{"formula": "Ba3UAgS6 (barium uranium silver sulfide)", "sg": "R-3c", "case": "Pa atom occupying a U lattice site (Pa(U)), 1 of 4 replaced", "xc": "SevenNet-0 (machine-learned potential)", "substitution energy E_sub [eV]": -0.8}
{"formula": "Ga3BAs4", "sg": "P1", "xc": "mTASK", "calculated widest DOS gap near the Fermi level EF [eV]": 1.107, "calculated energy gap between occupied and unoccupied states [eV]": 1.107}